α-cristobalite SiO₂(101) with a single-silanol density of 4.9 nm⁻², gain peak (mostly the O-H stretch of weakly hydrogen-bonded OH bonded to Si; the highest in wavenumber of 3 such) in the infrared difference spectrum (after less before, reacting groups only, field normal to the surface, 20 cm-1 line width) of the step Hf-O-H* + TiCl4 → Hf-O-TiCl3* + HCl (earlier: HfCl4 binds at O-H and loses Cl as HCl, then H2O replaces the grafted group's Cl with OH, releasing HCl (three times)), cell covering 1.6 square nanometres
functional: r2SCAN+rVV10
remark: such values missed their lab check in r2SCAN+rVV10; the product may have lower forms
harmonic normal-mode frequency: 3778 1/cm

monoclinic zirconium dioxide, manganese at the zirconium position, M_tot = 3 μ_B at q = 0, M_tot = 4 μ_B at q = -1
functional: DD-r2SCAN
remark: such barriers missed their lab check, and real ones can be far lower
Marcus electron-capture barrier, q = 0: 1.17 eV

formation of C* and OH* from CH* and O* on the Ir(100) facet
functional: harmonic transition-state theory on rev-vdW-DF2
remark: this method missed its lab check on barriers
log10 of the forward rate constant in s⁻¹ at 200 °C, per site at unit coverages: -2.1
log10 of the forward rate constant in s⁻¹ at 300 °C, per site at unit coverages: 0.5
log10 of the forward rate constant in s⁻¹ at 400 °C, per site at unit coverages: 2.4
log10 k_b (s⁻¹ per site, unit coverages) at 300 °C: 1.2

GaN(0001) covered with ¾ Cl per top-layer Ga, one impact of a neutral 15 eV Ar atom, incident along the surface normal, on a trajectory passing 1.42 Å from the Cl atom 1.8 Å above the top and 0.16 Å from the Ga atom 0.1 Å below the top, substrate at 0 K
functional: DFT (r2SCAN)
remark: not checked against measurements; one trajectory, not a mean; too near zero to tell its sign
residual energy change ΔE (relaxed slab and departed species at rest minus unperturbed slab and free projectile): 0.00 eV

subsurface interstitial C under the Si/Ti-terminated TiSi(210) surface, axes b < c < a, 1.0 C atoms/nm², most stable site up to 2.15 Å deep
functional: RPBE on rescaled rev-vdW-DF2 geometries
remark: the same calculation in rev-vdW-DF2 missed its lab check on pure metals; a host atom moved far off its site
energy of absorption of carbon with respect to gaseous CH₄ minus 2 H₂ (negative when exothermic): 2.40 eV
energy relative to the adsorbed state C*: -0.17 eV

a-GaZnO (Ga:Zn = 5:1), O atom (neighbours Ga at 1.83 Å (which has 4 O), Ga at 1.96 Å (5 O), Ga at 1.97 Å (5 O)), defect-free, melt-quenched sample 7, broadened by 1 eV, energy scale aligned to the experimental peak of ZnO
functional: r2SCAN with a full core hole
remark: such values missed their lab check; a learned potential made the glass
leading-edge position of the O K-edge XAS at σ_abs = 0.25 Mb: 532.11 eV
center of gravity of the O K-edge absorption from 528 to 548 eV: 539.11 eV
O K-edge XAS peak position (1st of 3 peaks): 534.0 eV
position of the 2nd of 3 oxygen K-edge absorption peaks: 540.9 eV
O K-edge absorption peak energy (3rd of 3 peaks): 544.7 eV

Cl adsorbed on free-standing single-layer 2H-WSe₂ with 2% biaxial compressive strain
functional: rev-vdW-DF2
remark: its spin or shape changed in this method; not checked against measurements
binding energy of the free neutral atom to the sheet (positive if bound): 1.19 eV

interface between SiO₂ and Si(110), Si dangling bond (backed by three Si, a centre of the Pb family) near the interface, 0.9 Å into the Si from interface 1, total charge 0, reaction: Si• + HCl → Si-Cl + H
functional: LC-ωPBE
remark: one path at one site in one model; not checked against measurements
reaction energy for infinitely separated reactants and products: 0.69 eV